Computed values

According to PBEsol, a neutral O vacancy in Sr2TiCrO6 in Fm-3m (40-atom cell) has a mean outward displacement of first-shell atoms from the defect site of 0.121 Å and a max. displacement of host atoms of 0.154 Å.
According to HSE06, CaPt₂GeSi in P4/nmm has a calculated band gap of 0.0 eV.
According to r2SCAN, neutral Ga_Ca in Ca₂Ni₂GaC in Immm (24 atoms/cell) has a max. displacement of host atoms of 0.194 Å.
According to r2SCAN+rVV10, Sc₃PdNi₂ in P4/mmm has an E_form of -0.6 eV atom⁻¹.